| Compound | Case | Method | Remark | Result |
|---|---|---|---|---|
| free pair of neutral chromium and antimony atoms | lowest electronic state found, relative to the separate atoms | scalar-relativistic MP2 | not checked against measurements | interaction potential at an internuclear distance of 1 Å 166.9 eV; interaction potential at an internuclear distance of 1.1 Å 111.1 eV; interaction potential at an internuclear distance of 1.2 Å 71.54 eV; interaction potential at an internuclear distance of 1.3 Å 48.04 eV; interaction potential at an internuclear distance of 1.4 Å 31.86 eV; interaction potential at an internuclear distance of 1.5 Å 21.03 eV |
| an isolated pair of neutral Mg and Tc atoms | lowest electronic state found, relative to the separate atoms | scalar-relativistic MP2 | not checked against measurements | interaction potential at an internuclear distance of 0.6 Å 564.2 eV; interaction potential at an internuclear distance of 0.8 Å 218.3 eV; interaction potential at an internuclear distance of 1 Å 94.69 eV; interaction potential at an internuclear distance of 1.1 Å 62.16 eV; interaction potential at an internuclear distance of 1.2 Å 40.46 eV; interaction potential at an internuclear distance of 1.3 Å 26.78 eV |
| an isolated pair of neutral Al and Cd atoms | lowest electronic state found, relative to the separate atoms | scalar-relativistic MP2 | not checked against measurements | interaction potential at an internuclear distance of 1.1 Å 66.74 eV; interaction potential at an internuclear distance of 1.2 Å 43.47 eV; interaction potential at an internuclear distance of 1.3 Å 29.02 eV; interaction potential at an internuclear distance of 1.4 Å 19.79 eV; interaction potential at an internuclear distance of 1.5 Å 13.67 eV; interaction potential at an internuclear distance of 1.6 Å 9.499 eV |
| free pair of neutral ruthenium and iridium atoms | lowest electronic state found, relative to the separate atoms | scalar-relativistic ωB97M-V | not checked against measurements | interaction potential at an internuclear distance of 0.9 Å 402.0 eV; interaction potential at an internuclear distance of 1 Å 240.0 eV |
| free pair of neutral rubidium and tungsten atoms | lowest electronic state found, relative to the separate atoms | scalar-relativistic PBE0 | not checked against measurements; lacks spin-orbit coupling, which matters here | interaction potential at an internuclear distance of 1.1 Å 146.5 eV; interaction potential at an internuclear distance of 1.2 Å 96.14 eV; interaction potential at an internuclear distance of 1.3 Å 63.80 eV; interaction potential at an internuclear distance of 1.4 Å 42.66 eV; interaction potential at an internuclear distance of 1.5 Å 28.76 eV; interaction potential at an internuclear distance of 1.6 Å 19.32 eV |
| free pair of neutral phosphorus and gallium atoms | lowest electronic state found, relative to the separate atoms | scalar-relativistic Hartree-Fock | not checked against measurements | interaction potential at an internuclear distance of 1.1 Å 45.94 eV; interaction potential at an internuclear distance of 1.2 Å 30.96 eV; interaction potential at an internuclear distance of 1.3 Å 20.82 eV; interaction potential at an internuclear distance of 1.4 Å 13.83 eV; interaction potential at an internuclear distance of 1.5 Å 9.033 eV; interaction potential at an internuclear distance of 1.6 Å 5.810 eV |
| an isolated pair of neutral Sc and Te atoms | lowest electronic state found, relative to the separate atoms | scalar-relativistic PBE0 | not checked against measurements | interaction potential at an internuclear distance of 1.2 Å 80.14 eV; interaction potential at an internuclear distance of 1.3 Å 54.00 eV; interaction potential at an internuclear distance of 1.4 Å 36.68 eV; interaction potential at an internuclear distance of 1.5 Å 24.69 eV; interaction potential at an internuclear distance of 1.6 Å 15.89 eV; interaction potential at an internuclear distance of 1.8 Å 5.092 eV |
| free pair of neutral chromium and tantalum atoms | lowest electronic state found, relative to the separate atoms | scalar-relativistic CCSD(T) | not checked against measurements | interaction potential at an internuclear distance of 0.4 Å 4376.5 eV; interaction potential at an internuclear distance of 0.45 Å 3037.9 eV; interaction potential at an internuclear distance of 0.5 Å 2165.0 eV; interaction potential at an internuclear distance of 0.6 Å 1167.8 eV; interaction potential at an internuclear distance of 0.7 Å 648.0 eV; interaction potential at an internuclear distance of 0.8 Å 361.1 eV |
| free pair of neutral fluorine and vanadium atoms | lowest electronic state found, relative to the separate atoms | scalar-relativistic PBE0 | not checked against measurements | interaction potential at an internuclear distance of 0.125 Å 10247.5 eV; interaction potential at an internuclear distance of 0.15 Å 7466.2 eV; interaction potential at an internuclear distance of 0.2 Å 4285.5 eV; interaction potential at an internuclear distance of 0.25 Å 2659.7 eV; interaction potential at an internuclear distance of 0.3 Å 1766.1 eV; interaction potential at an internuclear distance of 0.35 Å 1239.5 eV |
| an isolated pair of neutral Cr and Pb atoms | lowest electronic state found, relative to the separate atoms | scalar-relativistic ωB97M-V | not checked against measurements; lacks spin-orbit coupling, which matters here | interaction potential at an internuclear distance of 1.6 Å 16.58 eV; interaction potential at an internuclear distance of 1.8 Å 6.692 eV; interaction potential at an internuclear distance of 2 Å 2.266 eV; interaction potential at an internuclear distance of 2.2 Å 0.216 eV; interaction potential at an internuclear distance of 2.4 Å -0.792 eV |
| free pair of neutral helium and sodium atoms | lowest electronic state found, relative to the separate atoms | scalar-relativistic LDA | not checked against measurements | interaction potential at an internuclear distance of 1.2 Å 4.081 eV; interaction potential at an internuclear distance of 1.3 Å 2.648 eV; interaction potential at an internuclear distance of 1.4 Å 1.741 eV; interaction potential at an internuclear distance of 1.5 Å 1.168 eV; interaction potential at an internuclear distance of 1.6 Å 0.804 eV; interaction potential at an internuclear distance of 1.8 Å 0.423 eV |
| free pair of neutral manganese and palladium atoms | lowest electronic state found, relative to the separate atoms | scalar-relativistic PBE0 | not checked against measurements | interaction potential at an internuclear distance of 0.6 Å 1009.3 eV; interaction potential at an internuclear distance of 0.7 Å 551.1 eV; interaction potential at an internuclear distance of 0.8 Å 315.9 eV; interaction potential at an internuclear distance of 0.9 Å 189.0 eV; interaction potential at an internuclear distance of 1 Å 116.0 eV; interaction potential at an internuclear distance of 1.1 Å 71.88 eV |